Computed values

4H-SiC [P6₃mc], point defect Ir_Si, on the hexagonal site of Si, net spin 1 μB at charge 0 and 2 μB at charge -1 by HSE06 (remark: such energies were too low in their lab check) → vertical emission energy for radiative electron capture at charge state 0 0.54 eV, vertical absorption energy for exciting an electron from the defect at charge -1 to the conduction band 1.13 eV, vertical optical emission energy, defect to valence band, charge -1 before capture 2.01 eV, vertical valence-band-to-defect transition energy, initial charge 0 2.60 eV
(111)-oriented Si slab with one Si-H bond per top atom, to which 5.2 HCl per nm² is then added, recoil ejection of SiCl3 from the surface, kick along the outward normal to the group SiCl3 as a whole, which has 1 Si-Si bond to the surface and whose Si lies 1.72 Å below the highest atom, 1.15 nm² cell at 0 K by RPBE on r2SCAN geometries (remark: the same calculation in r2SCAN missed its lab check on differences between elements' cohesive energies) → frozen-fragment dissociation energy for loss of neutral SiCl₃ 2.62 eV
a-InGaZnO₄ at a low density of 5.53 g/cm³, O atom (bonded to 2 Ga and 1 Zn; 2.89 Å from the defect) at an O vacancy holding one H (charge +1; as H on metal; the missing O was bonded to 1 Ga and 2 Zn; nearest metals Ga at 1.7 Å, Zn at 1.8 Å, Zn at 2.4 Å, Zn at 3.3 Å and Zn at 3.4 Å) by r2SCAN (remark: not checked against measurements; a learned potential made the glass; without the cell's charged background, about 0.2 eV higher per unit of positive charge; with the core hole its sign may differ) → initial-state O 1s core-level shift (CLS) from the mean O binding energy in the defect-free film 0.44 eV, O 1s binding energy shift without final-state effects, relative to the same atom in the absence of the defect 0.07 eV
isolated Mo adatom on Cu(110) under 1.5% biaxial compressive strain by transition-state theory on r2SCAN+rVV10 (remark: not checked against measurements; the adatom is metastable, as it's lower once it enters or rearranges the surface; functionals disagree on its spin) → k_hop,2 per path, second-easiest direction (T = 25 °C) 6.1e-09 s⁻¹, k_hop,2 per path, second-easiest direction (T = 100 °C) 9.2e-05 s⁻¹, k_hop,2 per path, second-easiest direction (T = 250 °C) 5.4 s⁻¹, k_hop,2 per path, second-easiest direction (T = 400 °C) 2300 s⁻¹
bare Mo(110) slab, H2 adsorbed on a full inhibitor layer of benzaldehyde (bound by benzaldehyde → C7H5O* + ½ H2; 2.0 per nm²), 1.54 nm² cell by optB88-vdW//r2SCAN+rVV10 (remark: r2SCAN+rVV10 missed its lab check on layers' densities and losses) → molecular adsorption energy (negative if bound) -0.16 eV
c-In₂O₃, point defect Co_In, charge +1, spin 1/2, on the In site with 6 O at a mean 2.18 Å, about S6 symmetry, nucleus: In with 6 O at 2.17 to 2.21 Å, 5.07 Å from the atom with the most spin, mean of 6 alike by HSE06 (remark: the isotropic part lacks core polarization) → ¹¹⁵In isotropic hyperfine constant 2.48 MHz, anisotropic ¹¹⁵In hyperfine interaction constant b (A∥ = a + 2b) 0.14 MHz
wurtzite GaN alloyed with In at 41.7% of the cation sites, stress-free, one quasi-random Ga28In20N48 cell by LDA (remark: not checked against measurements) → kt^2 2.8 %
Mo(NH₂)(HF)F₄* → Mo(NH₂)F₄* + HF* on the Mo/N-terminated β-Mo₂N(001) surface by harmonic transition-state theory on optB88-vdW//rev-vdW-DF2 (remark: the same calculation in rev-vdW-DF2 missed its lab check on barriers; the program warned about an electronic state; no saddle, as the path falls straight to the products; a reactant or product has no intact minimum; further bonds break past the saddle) → log10 kb (s⁻¹ per site, unit coverages) at 300 °C -6.4